Relaxed structures from a DFT study of interstitial H near the interface of amorphous SiO2 on monolayer MoS2

They can include metastable forms and reference structures, such as a clean host or a free molecule. Learned potentials proposed many of the starting structures, and made any amorphous part.

A periodic cell (H9Mo16O86S32Si41, charge +1), relaxed in r2SCAN+rVV10:
184
Lattice="12.6898 0 0 0 10.9897 0 0 0 22.2049" pbc="T T T"
S 0.783 0.031 1.508
S 3.954 0.032 1.5
S 7.129 0.031 1.499
S 10.306 0.025 1.502
S 2.372 2.783 1.499
S 5.548 2.776 1.498
S 8.722 2.772 1.499
S 11.893 2.778 1.498
S 0.79 5.531 1.504
S 3.957 5.521 1.501
S 7.134 5.518 1.502
S 10.311 5.524 1.506
S 2.377 8.273 1.529
S 5.547 8.271 1.501
S 8.725 8.28 1.506
S 11.882 8.268 1.516
Mo 0.79 1.863 3.058
Mo 3.96 1.865 3.052
Mo 7.134 1.861 3.057
Mo 10.306 1.859 3.057
Mo 2.375 4.61 3.062
Mo 5.545 4.606 3.056
Mo 8.725 4.602 3.056
Mo 11.894 4.612 3.055
Mo 3.964 7.348 3.06
Mo 0.783 7.355 3.069
Mo 7.142 7.354 3.051
Mo 10.3 7.353 3.066
Mo 2.373 10.113 3.067
Mo 5.543 10.109 3.056
Mo 8.713 10.102 3.058
Mo 11.889 10.102 3.066
S 0.785 0.037 4.624
S 3.96 0.043 4.613
S 7.127 0.032 4.616
S 10.292 0.023 4.605
S 2.377 2.776 4.616
S 5.546 2.776 4.614
S 8.722 2.772 4.617
S 11.896 2.787 4.598
S 0.784 5.522 4.624
S 3.963 5.52 4.618
S 7.136 5.52 4.609
S 10.303 5.517 4.614
S 2.377 8.274 4.62
S 5.556 8.264 4.596
S 8.712 8.27 4.619
S 11.885 8.27 4.627
H 4.953 8.796 6.774
O 11.189 1.346 7.12
H 11.766 6.66 7.133
O 4.667 9.506 7.361
H 10.791 0.543 7.472
O 11.003 3.954 7.675
H 10.293 8.368 7.712
O 11.045 6.637 7.772
O 9.758 9.177 7.784
O 0.66 2.73 7.932
Si 11.719 2.552 8.042
O 7.252 9.882 8.029
Si 5.698 10.083 8.452
Si 10.858 5.259 8.629
O 5.304 0.641 8.691
Si 8.463 9.076 8.744
O 3.13 2.148 8.883
O 8.043 7.55 9.074
Si 1.576 2.339 9.22
O 9.364 5.295 9.246
O 5.554 3.111 9.449
Si 4.596 1.822 9.506
O 6.635 5.402 9.484
O 11.403 2.23 9.626
O 0.954 0.921 9.793
O 12.017 5.146 9.758
Si 8.058 6.108 9.77
O 5.576 9.307 9.869
O 8.773 9.764 10.182
Si 5.57 4.488 10.282
O 4.076 5.088 10.279
O 1.333 3.472 10.377
Si 12.163 1.07 10.461
O 1.683 6.072 10.455
O 11.23 10.736 10.455
Si 0.605 4.886 10.699
O 3.776 7.614 10.733
O 4.454 1.524 11.098
Si 3.176 6.172 11.052
Si 4.598 8.93 11.071
Si 9.73 10.668 11.071
O 9.128 1.194 11.163
O 3.511 10.104 11.338
O 8.128 6.085 11.394
O 5.911 4.329 11.875
O 12.459 1.482 12.012
O 10.57 5.977 11.996
Si 3.801 0.49 12.141
O 9.149 3.653 12.165
O 0.203 5.005 12.29
Si 9.149 5.281 12.337
O 7.001 2.094 12.45
Si 8.622 2.138 12.376
O 5.536 8.752 12.395
O 0.755 10.084 12.526
O 9.771 10.081 12.603
O 2.413 1.128 12.675
O 3.148 5.938 12.672
O 12.525 7.621 12.78
Si 0.881 0.681 12.862
Si 11.894 6.131 12.904
Si 6.064 3.263 13.069
O 4.834 0.095 13.34
Si 0.729 8.767 13.452
Si 5.817 9.815 13.582
O 9.11 1.35 13.748
O 4.649 2.758 13.7
O 2.242 8.224 13.682
O 7.359 10.295 13.664
Si 8.894 10.725 13.807
O 8.857 5.57 13.894
Si 2.794 6.73 14.032
O 0.492 0.902 14.426
O 6.869 3.857 14.36
O 11.402 5.992 14.45
O 1.596 6.037 14.907
O 4.136 6.832 14.947
O 0.127 9.296 14.905
Si 9.886 6.041 15.034
O 5.527 9.106 14.992
Si 4.038 2.82 15.206
O 2.874 3.909 15.237
O 9.494 10.168 15.246
O 9.307 7.511 15.438
Si 0.293 10.763 15.538
O 3.413 1.398 15.69
H 10.666 10.845 15.805
Si 4.796 7.975 15.874
Si 6.754 3.606 15.953
Si 1.82 4.854 15.996
O 11.525 0.213 16.292
O 5.194 3.281 16.255
O 9.882 5.042 16.299
Si 9.239 8.873 16.269
O 7.63 2.311 16.434
O 0.531 3.934 16.422
O 3.633 8.729 16.722
O 1.392 10.901 16.683
O 7.323 4.863 16.817
O 5.904 7.415 16.941
Si 2.629 0.932 17.023
O 7.853 9.149 17.058
O 10.543 8.894 17.207
O 2.398 5.472 17.384
Si 8.809 4.927 17.506
O 9.592 1.091 17.672
O 1.994 2.203 17.786
Si 0.635 3.105 17.83
Si 11.145 0.826 17.871
Si 8.354 2.122 17.88
O 3.616 0.121 17.99
Si 6.66 8.449 17.96
O 12.054 2.123 18.054
Si 3.845 9.51 18.132
O 8.996 3.545 18.331
O 9.083 6.198 18.434
O 5.443 9.4 18.511
O 0.013 8.417 18.653
Si 11.203 9.011 18.687
H 6.747 0.884 18.887
O 11.386 10.633 18.923
O 7.353 1.615 19.031
O 0.836 4.161 19.029
Si 2.069 5.251 18.98
O 2.724 8.924 19.128
O 7.415 7.913 19.28
H 3.721 3.87 19.615
Si 8.864 7.252 19.647
Si 1.334 8.208 19.607
O 1.617 6.624 19.662
O 10.126 8.299 19.664
O 3.37 4.746 19.787
O 0.865 8.835 21.007
O 8.844 6.559 21.086
H 8.046 6.162 21.451
H 1.463 8.79 21.767

A periodic cell (H9Mo16O86S32Si41, charge +1), relaxed in r2SCAN+rVV10:
184
Lattice="12.6898 0 0 0 10.9897 0 0 0 22.2049" pbc="T T T"
S 0.801 0.002 1.52
S 3.971 0.003 1.513
S 7.146 0.001 1.511
S 5.564 2.748 1.51
S 8.738 2.743 1.509
S 11.91 2.749 1.508
S 2.389 2.754 1.511
S 0.807 5.502 1.515
S 3.974 5.493 1.514
S 7.15 5.489 1.513
S 10.327 5.495 1.514
S 2.394 8.244 1.542
S 5.564 8.243 1.514
S 11.898 8.239 1.528
S 8.74 8.252 1.518
S 10.322 10.985 1.512
Mo 0.807 1.835 3.069
Mo 3.977 1.836 3.065
Mo 7.151 1.833 3.068
Mo 10.323 1.83 3.067
Mo 2.391 4.581 3.074
Mo 5.561 4.577 3.068
Mo 8.741 4.573 3.066
Mo 11.91 4.583 3.064
Mo 0.8 7.326 3.081
Mo 3.981 7.319 3.074
Mo 7.158 7.325 3.064
Mo 10.317 7.325 3.076
Mo 2.39 10.084 3.081
Mo 5.56 10.08 3.069
Mo 8.73 10.073 3.07
Mo 11.906 10.074 3.077
S 0.8 0.009 4.636
S 3.976 0.015 4.626
S 7.145 0.004 4.628
S 2.393 2.748 4.628
S 5.564 2.748 4.626
S 8.74 2.744 4.627
S 11.912 2.758 4.608
S 0.8 5.493 4.635
S 3.98 5.49 4.631
S 7.154 5.491 4.621
S 10.319 5.488 4.622
S 2.394 8.245 4.633
S 5.573 8.236 4.61
S 8.729 8.241 4.631
S 11.902 8.241 4.638
S 10.31 10.985 4.615
H 4.984 8.779 6.793
O 11.119 1.363 7.137
H 11.741 6.666 7.096
O 4.68 9.471 7.392
H 10.837 0.51 7.482
O 10.996 3.958 7.675
O 11.029 6.644 7.745
H 10.289 8.372 7.701
O 9.766 9.188 7.788
O 0.643 2.716 7.923
Si 11.7 2.553 8.047
O 7.26 9.905 8.041
Si 5.704 10.091 8.465
Si 10.853 5.272 8.614
O 5.289 0.648 8.674
Si 8.469 9.087 8.743
O 3.123 2.161 8.87
O 8.034 7.561 9.059
Si 1.57 2.35 9.21
O 9.361 5.308 9.236
O 5.549 3.114 9.442
Si 4.586 1.828 9.496
O 6.63 5.407 9.467
O 11.404 2.241 9.639
O 12.019 5.177 9.737
O 0.958 0.935 9.801
Si 8.05 6.118 9.752
O 5.598 9.346 9.901
O 8.789 9.759 10.188
Si 5.566 4.494 10.269
O 4.071 5.094 10.273
O 1.329 3.497 10.354
O 1.689 6.096 10.441
Si 12.172 1.088 10.478
O 11.239 10.75 10.476
Si 0.607 4.912 10.679
O 3.807 7.62 10.726
Si 3.181 6.187 11.045
O 4.443 1.523 11.086
Si 4.61 8.941 11.087
Si 9.735 10.676 11.072
O 9.123 1.197 11.166
O 8.118 6.099 11.378
O 3.512 10.101 11.363
O 5.913 4.339 11.861
O 12.468 1.506 12.024
O 10.563 5.994 11.975
Si 3.8 0.499 12.145
O 9.144 3.667 12.146
O 0.199 5.029 12.268
Si 9.144 5.298 12.316
O 6.993 2.102 12.438
Si 8.612 2.158 12.362
O 5.544 8.758 12.417
O 0.755 10.105 12.522
O 9.754 10.091 12.614
O 2.418 1.139 12.688
O 3.143 5.957 12.664
O 12.516 7.645 12.755
Si 0.883 0.697 12.883
Si 11.89 6.156 12.88
Si 6.057 3.276 13.059
O 4.852 0.116 13.336
Si 0.713 8.789 13.451
Si 5.799 9.819 13.611
O 9.091 1.37 13.746
O 4.643 2.771 13.686
O 2.223 8.235 13.686
O 7.356 10.273 13.74
Si 8.87 10.756 13.789
O 8.849 5.582 13.873
Si 2.774 6.739 14.026
O 6.867 3.867 14.346
O 0.484 0.912 14.437
O 11.393 6.019 14.426
O 1.573 6.035 14.887
O 4.113 6.836 14.95
O 0.086 9.31 14.887
Si 9.879 6.061 15.007
O 5.475 9.123 15.016
Si 4.024 2.831 15.191
O 2.839 3.896 15.204
O 9.502 10.199 15.272
O 9.289 7.543 15.386
Si 0.243 10.774 15.555
O 3.431 1.4 15.679
H 10.368 10.709 15.652
Si 6.737 3.63 15.943
Si 4.76 7.973 15.891
Si 1.795 4.847 15.972
O 5.173 3.326 16.234
O 11.519 0.204 16.297
O 9.875 5.084 16.285
Si 9.219 8.837 16.306
O 7.603 2.333 16.432
O 0.5 3.942 16.405
O 1.42 10.86 16.638
O 7.316 4.891 16.794
O 3.599 8.707 16.753
O 5.883 7.418 16.947
Si 2.616 0.921 16.993
O 7.827 9.147 17.049
O 10.522 8.86 17.22
O 2.393 5.461 17.353
Si 8.799 4.954 17.488
O 9.569 1.107 17.641
O 1.96 2.191 17.741
Si 11.134 0.823 17.806
Si 0.605 3.099 17.808
Si 8.35 2.145 17.87
O 3.606 0.129 17.98
Si 6.629 8.452 17.97
O 12.017 2.139 18.051
Si 3.816 9.52 18.145
O 8.993 3.574 18.309
O 9.063 6.234 18.411
O 5.419 9.404 18.518
O 12.682 8.44 18.676
Si 11.183 9.035 18.705
H 6.743 0.929 18.902
Si 2.063 5.247 18.949
O 11.336 10.653 18.91
O 7.352 1.659 19.034
O 0.834 4.155 19.006
O 2.701 8.954 19.157
O 7.399 7.93 19.285
H 3.711 3.871 19.598
O 1.611 6.626 19.62
Si 8.849 7.265 19.647
Si 1.319 8.208 19.615
O 10.104 8.316 19.678
O 3.366 4.752 19.759
O 0.855 8.788 21.038
O 8.83 6.547 21.073
H 8.036 6.139 21.435
H 1.468 8.741 21.785

A periodic cell (H9Mo16O86S32Si41, charge +1), relaxed in r2SCAN+rVV10:
184
Lattice="12.6898 0 0 0 10.9897 0 0 0 22.2049" pbc="T T T"
S 0.811 0.019 1.516
S 3.982 0.02 1.508
S 7.157 0.019 1.507
S 10.334 0.013 1.509
S 2.4 2.771 1.507
S 5.576 2.764 1.504
S 8.751 2.761 1.507
S 11.921 2.766 1.507
S 0.818 5.519 1.513
S 3.985 5.51 1.509
S 7.167 5.508 1.506
S 10.342 5.51 1.518
S 2.403 8.262 1.538
S 5.575 8.261 1.509
S 8.752 8.267 1.514
S 11.909 8.256 1.526
Mo 7.162 1.85 3.063
Mo 10.334 1.847 3.065
Mo 0.818 1.852 3.066
Mo 3.989 1.854 3.059
Mo 2.404 4.598 3.07
Mo 5.574 4.595 3.061
Mo 8.753 4.59 3.066
Mo 11.923 4.599 3.066
Mo 0.811 7.343 3.079
Mo 3.993 7.336 3.068
Mo 7.168 7.343 3.059
Mo 10.328 7.341 3.075
Mo 2.401 10.102 3.076
Mo 5.571 10.097 3.065
Mo 8.741 10.09 3.065
Mo 11.917 10.091 3.074
S 0.812 0.025 4.633
S 3.988 0.033 4.621
S 7.156 0.021 4.624
S 10.319 0.011 4.612
S 2.405 2.765 4.623
S 5.575 2.766 4.62
S 8.75 2.76 4.625
S 11.923 2.773 4.607
S 0.814 5.51 4.633
S 3.994 5.508 4.625
S 7.164 5.509 4.616
S 10.331 5.505 4.624
S 2.406 8.262 4.628
S 5.583 8.254 4.607
S 8.738 8.258 4.626
S 11.913 8.258 4.636
H 4.893 8.767 6.825
O 11.13 1.363 7.124
H 11.78 6.681 7.193
O 4.617 9.501 7.383
H 10.788 0.537 7.481
O 10.98 3.96 7.679
H 10.246 8.348 7.692
O 9.71 9.158 7.747
O 11.023 6.641 7.789
O 0.633 2.725 7.923
Si 11.692 2.556 8.045
O 7.207 9.868 8.013
Si 5.662 10.092 8.456
Si 10.828 5.259 8.639
O 5.28 0.657 8.67
Si 8.428 9.075 8.725
O 3.106 2.159 8.865
O 8.011 7.552 9.083
Si 1.553 2.338 9.211
O 9.329 5.295 9.241
Si 4.567 1.827 9.5
O 5.521 3.12 9.464
O 6.596 5.417 9.496
O 11.393 2.235 9.631
O 0.94 0.92 9.787
O 11.979 5.141 9.775
Si 8.027 6.111 9.776
O 5.548 9.343 9.889
O 8.752 9.783 10.145
Si 5.537 4.497 10.297
O 4.037 5.082 10.32
O 1.308 3.471 10.369
O 11.217 10.73 10.417
Si 12.149 1.064 10.458
O 1.643 6.071 10.462
Si 0.576 4.876 10.704
O 3.732 7.616 10.664
Si 9.718 10.67 11.041
O 9.126 1.2 11.14
O 4.408 1.504 11.084
Si 3.135 6.19 11.058
Si 4.538 8.928 11.054
O 3.442 10.091 11.323
O 8.118 6.08 11.4
O 5.905 4.35 11.882
O 12.426 1.461 12.013
O 10.557 5.968 12.024
Si 3.745 0.475 12.126
O 9.139 3.643 12.173
O 0.189 4.985 12.301
Si 9.133 5.268 12.343
O 6.982 2.098 12.407
Si 8.606 2.122 12.364
O 5.438 8.712 12.398
O 0.691 10.067 12.598
O 9.765 10.07 12.562
O 2.365 1.117 12.667
O 3.105 6.022 12.685
Si 0.835 0.673 12.893
Si 11.881 6.097 12.934
O 12.497 7.594 12.865
Si 6.064 3.262 13.055
O 4.777 0.073 13.323
Si 0.658 8.769 13.546
Si 5.784 9.809 13.54
O 7.314 10.306 13.497
O 9.068 1.32 13.729
O 4.644 2.767 13.678
O 2.181 8.261 13.803
Si 8.856 10.691 13.758
O 8.836 5.56 13.903
Si 2.774 6.768 14.076
O 6.878 3.836 14.347
O 0.47 0.919 14.448
O 11.394 5.909 14.482
O 1.603 6.032 14.956
O 4.147 6.862 14.951
O 5.587 9.116 14.983
O 12.684 9.304 14.984
Si 9.88 5.933 15.06
Si 4.026 2.837 15.177
O 2.768 3.819 15.171
O 9.336 10.04 15.166
O 9.347 7.401 15.55
Si 0.292 10.805 15.597
O 3.537 1.39 15.702
Si 6.714 3.635 15.944
Si 4.845 7.99 15.869
Si 1.813 4.808 16.003
O 5.134 3.422 16.216
Si 9.188 8.84 16.201
O 9.866 4.906 16.301
H 11.442 8.832 16.424
O 11.732 0.25 16.488
O 7.517 2.311 16.463
O 0.501 3.963 16.499
O 1.62 10.729 16.498
O 7.313 4.888 16.793
O 3.704 8.723 16.755
O 5.971 7.43 16.923
Si 2.688 0.866 16.969
O 10.702 8.862 17.081
O 7.98 9.082 17.223
O 2.505 5.377 17.361
Si 8.783 4.871 17.509
O 9.588 1.147 17.587
O 1.897 2.068 17.695
Si 11.143 0.89 17.845
Si 8.303 2.078 17.872
Si 0.624 3.071 17.873
O 3.679 0.127 18.005
Si 6.689 8.399 18.02
O 11.98 2.219 18.217
Si 3.9 9.518 18.155
O 8.877 3.517 18.381
O 9.117 6.157 18.403
O 0.043 8.544 18.646
O 5.495 9.378 18.556
Si 11.233 9.101 18.739
H 6.668 0.821 18.806
O 7.351 1.463 19.014
Si 2.152 5.24 18.957
O 11.228 10.691 18.971
O 0.994 4.088 19.075
O 2.768 8.94 19.151
O 7.388 7.784 19.338
O 1.581 6.631 19.516
O 10.085 8.311 19.518
Si 8.881 7.192 19.62
Si 1.374 8.219 19.586
H 3.874 4.04 19.766
O 3.465 4.905 19.829
O 0.888 8.766 21.012
O 8.999 6.536 21.067
H 8.241 6.142 21.516
H 1.471 8.686 21.782

A periodic cell (H9Mo16O86S32Si41, net moment 1 μB), relaxed in r2SCAN+rVV10:
184
Lattice="12.6898 0 0 0 10.9897 0 0 0 22.2049" pbc="T T T"
S 2.314 2.647 1.529
S 5.489 2.642 1.529
S 8.66 2.643 1.528
S 11.836 2.647 1.531
S 0.73 5.394 1.536
S 3.899 5.382 1.529
S 7.073 5.379 1.533
S 10.251 5.387 1.541
S 5.489 8.135 1.534
S 11.823 8.134 1.549
S 0.726 10.888 1.538
S 3.898 10.886 1.528
S 7.072 10.886 1.529
S 10.248 10.882 1.536
S 2.316 8.139 1.558
S 8.662 8.136 1.55
Mo 0.734 1.726 3.084
Mo 3.9 1.728 3.079
Mo 7.074 1.724 3.083
Mo 10.243 1.729 3.079
Mo 2.314 4.473 3.089
Mo 5.488 4.47 3.085
Mo 8.659 4.469 3.087
Mo 11.834 4.48 3.087
Mo 0.722 7.216 3.096
Mo 3.903 7.21 3.085
Mo 7.071 7.205 3.086
Mo 10.246 7.213 3.1
Mo 2.314 9.983 3.094
Mo 5.485 9.977 3.082
Mo 8.651 9.976 3.089
Mo 11.836 9.971 3.093
S 2.32 2.641 4.639
S 5.487 2.639 4.637
S 8.66 2.638 4.639
S 11.839 2.649 4.625
S 3.904 5.384 4.64
S 7.074 5.381 4.643
S 10.242 5.382 4.641
S 2.319 8.139 4.641
S 5.489 8.133 4.624
S 8.649 8.134 4.639
S 0.73 10.893 4.648
S 3.902 10.898 4.636
S 7.067 10.89 4.64
S 10.243 10.887 4.63
S 0.728 5.388 4.65
S 11.832 8.137 4.652
H 10.951 1.016 6.537
H 4.986 8.814 6.733
H 11.664 6.637 6.947
O 11.022 1.26 7.466
O 4.669 9.355 7.47
H 10.236 8.251 7.624
O 10.978 3.979 7.692
O 11.042 6.655 7.685
O 9.703 9.064 7.67
O 0.625 2.727 7.898
O 7.252 9.918 8.011
Si 11.683 2.578 8.081
Si 5.703 10.092 8.449
O 5.266 0.655 8.589
Si 10.867 5.317 8.595
Si 8.467 9.084 8.684
O 3.13 2.203 8.819
O 7.967 7.596 9.105
Si 1.579 2.392 9.173
O 9.389 5.384 9.25
Si 4.585 1.828 9.437
O 5.565 3.104 9.427
O 6.656 5.388 9.468
O 11.46 2.351 9.704
O 12.051 5.261 9.706
O 0.991 0.99 9.81
Si 8.05 6.146 9.764
O 5.63 9.45 9.94
O 8.855 9.792 10.098
O 1.364 3.564 10.3
Si 5.582 4.481 10.256
O 4.086 5.079 10.266
O 1.729 6.154 10.434
Si 12.204 1.149 10.487
O 11.283 10.809 10.486
Si 0.637 4.97 10.64
O 3.909 7.607 10.701
O 4.439 1.488 11.022
Si 3.226 6.202 11.03
Si 9.761 10.709 11.013
O 9.125 1.221 11.128
Si 4.653 8.952 11.095
O 8.119 6.111 11.392
O 3.512 10.066 11.398
O 5.927 4.335 11.85
O 12.513 1.548 12.039
O 10.575 6.011 11.967
Si 3.821 0.493 12.118
O 9.159 3.684 12.136
O 0.226 5.066 12.233
Si 8.632 2.171 12.336
Si 9.159 5.313 12.315
O 7.015 2.11 12.436
O 5.581 8.764 12.43
O 0.778 10.129 12.513
O 9.751 10.102 12.553
O 2.458 1.152 12.682
O 3.179 5.981 12.653
O 12.527 7.672 12.742
Si 0.921 0.719 12.879
Si 11.91 6.177 12.858
Si 6.082 3.286 13.056
O 4.901 0.147 13.295
Si 0.734 8.809 13.435
Si 5.826 9.846 13.607
O 9.127 1.38 13.713
O 4.67 2.784 13.685
O 2.242 8.249 13.668
Si 8.902 10.765 13.75
O 7.387 10.283 13.751
O 8.882 5.59 13.877
Si 2.809 6.763 14.016
O 6.896 3.888 14.336
O 0.54 0.928 14.438
O 11.428 6.026 14.41
O 1.622 6.057 14.894
O 4.152 6.871 14.931
O 0.112 9.325 14.874
Si 9.919 6.073 15.004
O 5.462 9.184 15.018
Si 4.053 2.848 15.191
O 2.846 3.89 15.188
O 9.557 10.21 15.226
O 9.339 7.56 15.379
Si 0.293 10.784 15.548
H 10.404 10.724 15.608
O 3.494 1.41 15.692
Si 6.757 3.675 15.936
Si 4.784 8.007 15.888
Si 1.838 4.864 15.976
O 5.189 3.392 16.22
O 11.576 0.227 16.286
O 9.915 5.099 16.284
Si 9.252 8.866 16.284
O 7.592 2.369 16.445
O 0.53 3.989 16.417
O 1.48 10.847 16.617
O 7.354 4.935 16.775
O 3.613 8.706 16.764
O 5.93 7.458 16.915
Si 2.658 0.924 16.993
O 7.851 9.191 16.993
O 10.547 8.901 17.208
O 2.465 5.459 17.354
Si 8.831 4.976 17.486
O 9.615 1.145 17.562
O 1.968 2.19 17.707
Si 11.171 0.86 17.779
Si 0.641 3.123 17.807
Si 8.384 2.144 17.852
Si 6.667 8.503 17.944
O 3.627 0.132 17.993
O 12.037 2.183 18.043
Si 3.838 9.523 18.157
O 8.993 3.589 18.3
O 9.116 6.242 18.417
O 5.432 9.394 18.521
O 0.02 8.495 18.655
Si 11.209 9.084 18.694
Si 2.107 5.271 18.945
O 11.355 10.701 18.896
O 7.503 1.419 18.983
O 0.889 4.169 19.009
O 7.466 7.985 19.236
O 2.721 8.955 19.169
H 6.726 1.823 19.373
O 1.589 6.639 19.599
Si 8.891 7.293 19.631
Si 1.326 8.229 19.616
O 3.452 4.748 19.665
O 10.135 8.365 19.667
H 3.52 4.803 20.623
O 8.791 6.478 20.995
O 0.847 8.792 21.036
H 8.796 6.952 21.841
H 1.409 8.684 21.819

A periodic cell (H9Mo16O86S32Si41, net moment 1 μB), relaxed in r2SCAN+rVV10:
184
Lattice="12.6898 0 0 0 10.9897 0 0 0 22.2049" pbc="T T T"
S 4.075 0.099 1.444
S 7.252 0.098 1.446
S 2.489 2.846 1.447
S 5.669 2.839 1.442
S 8.842 2.846 1.45
S 4.075 5.582 1.44
S 5.67 8.34 1.447
S 0.905 0.099 1.453
S 10.424 0.093 1.456
S 12.014 2.849 1.454
S 0.904 5.593 1.456
S 7.261 5.585 1.454
S 10.439 5.589 1.474
S 2.489 8.341 1.472
S 8.844 8.349 1.457
S 11.995 8.333 1.468
Mo 0.909 1.926 3.005
Mo 4.079 1.931 2.995
Mo 7.252 1.927 3
Mo 10.424 1.933 3.001
Mo 2.492 4.674 3.004
Mo 5.663 4.668 2.994
Mo 8.845 4.668 3.012
Mo 12.019 4.675 3.017
Mo 0.898 7.419 3.016
Mo 4.08 7.413 2.995
Mo 7.259 7.422 2.998
Mo 10.419 7.427 3.018
Mo 2.492 10.181 3.009
Mo 5.663 10.18 2.997
Mo 8.824 10.169 3.009
Mo 12.017 10.168 3.009
S 10.422 0.092 4.538
S 5.667 8.336 4.536
S 0.91 0.1 4.565
S 4.08 0.109 4.552
S 7.242 0.101 4.559
S 2.498 2.843 4.556
S 5.665 2.844 4.551
S 8.837 2.837 4.561
S 12.017 2.84 4.557
S 0.915 5.59 4.57
S 4.084 5.587 4.55
S 7.249 5.588 4.551
S 10.429 5.591 4.565
S 2.499 8.339 4.555
S 8.825 8.338 4.562
S 12.009 8.341 4.572
H 10.943 0.991 6.468
H 4.945 8.899 6.626
H 11.004 6.394 6.755
O 11.008 1.232 7.401
O 4.603 9.385 7.389
O 10.89 3.933 7.707
O 10.961 6.575 7.709
H 10.207 8.222 7.72
O 9.632 9.007 7.723
O 0.573 2.711 7.904
O 7.174 9.844 8.035
Si 11.628 2.542 8.06
Si 5.62 10.054 8.432
O 5.22 0.625 8.624
Si 10.758 5.253 8.636
Si 8.389 9.023 8.729
O 3.07 2.164 8.854
Si 1.511 2.344 9.18
O 7.906 7.531 9.161
O 9.283 5.285 9.314
Si 4.52 1.779 9.48
O 5.492 3.059 9.51
O 6.545 5.363 9.553
O 11.39 2.287 9.677
O 0.921 0.929 9.791
O 11.937 5.209 9.757
Si 7.964 6.085 9.832
O 5.471 9.363 9.893
O 8.757 9.746 10.137
O 1.268 3.495 10.325
Si 5.497 4.432 10.347
Si 12.124 1.074 10.447
O 3.984 4.995 10.381
O 11.209 10.736 10.438
O 1.618 6.082 10.491
Si 0.531 4.892 10.67
O 3.768 7.536 10.715
Si 9.7 10.654 11.03
O 9.082 1.174 11.139
O 4.349 1.407 11.056
Si 3.11 6.136 11.095
Si 4.53 8.881 11.077
O 3.388 9.991 11.41
O 8.045 6.053 11.46
O 5.862 4.292 11.936
O 12.426 1.456 12.012
O 10.495 5.931 12.033
Si 3.729 0.407 12.142
O 9.078 3.612 12.192
O 0.143 4.966 12.277
O 6.944 2.042 12.439
Si 8.569 2.081 12.375
Si 9.071 5.234 12.38
O 5.47 8.686 12.395
O 0.664 10.048 12.622
O 9.764 10.053 12.554
O 2.362 1.066 12.707
O 3.044 5.972 12.728
O 12.442 7.566 12.843
Si 0.821 0.667 12.884
Si 11.823 6.05 12.922
Si 6.04 3.206 13.108
O 4.787 0.04 13.325
Si 0.664 8.703 13.456
Si 5.805 9.779 13.544
O 7.328 10.28 13.516
O 9.065 1.293 13.731
O 4.618 2.726 13.741
O 2.136 8.203 13.844
Si 8.874 10.657 13.776
O 8.82 5.521 13.946
Si 2.76 6.704 14.131
O 0.421 0.896 14.433
O 6.877 3.764 14.39
O 11.381 5.91 14.481
O 1.604 6 15.05
O 4.149 6.83 14.959
O 5.58 9.081 14.976
O 12.617 9.309 14.97
Si 9.864 5.942 15.091
O 9.387 10.025 15.165
Si 4.028 2.799 15.254
O 2.785 3.804 15.278
O 9.353 7.411 15.545
H 12.086 8.739 15.572
Si 0.239 10.896 15.656
O 3.512 1.354 15.768
Si 4.861 7.958 15.879
Si 6.739 3.578 15.995
Si 1.822 4.783 16.116
O 5.16 3.356 16.273
O 9.883 4.901 16.319
Si 9.289 8.85 16.267
O 11.688 0.355 16.503
O 7.553 2.267 16.524
O 1.586 10.69 16.478
O 0.507 3.936 16.595
O 3.703 8.693 16.741
O 7.333 4.848 16.814
O 5.979 7.398 16.928
Si 2.66 0.813 17.026
O 10.694 8.887 17.102
O 7.961 9.089 17.169
Si 8.805 4.86 17.535
O 2.502 5.367 17.47
O 9.562 1.082 17.748
O 1.831 1.985 17.744
Si 11.13 0.857 17.951
Si 8.306 2.069 17.961
Si 0.604 3.033 17.972
Si 6.723 8.392 18.002
O 3.616 0.041 18.055
Si 3.897 9.437 18.173
O 11.945 2.208 18.313
O 8.919 3.511 18.408
O 9.128 6.155 18.408
O 5.497 9.341 18.543
O 0.068 8.454 18.612
Si 11.24 9.028 18.651
H 6.656 0.87 18.961
O 11.334 10.622 18.99
O 7.316 1.55 19.114
Si 2.152 5.205 19.067
O 2.79 8.792 19.145
O 1.007 4.035 19.167
O 7.428 7.804 19.326
Si 8.915 7.192 19.635
Si 1.349 8.166 19.606
O 10.147 8.266 19.564
O 1.528 6.564 19.655
O 3.526 4.799 19.798
H 3.59 4.828 20.758
O 0.89 8.828 20.988
O 8.983 6.492 21.062
H 8.21 6.172 21.544
H 1.467 8.773 21.766
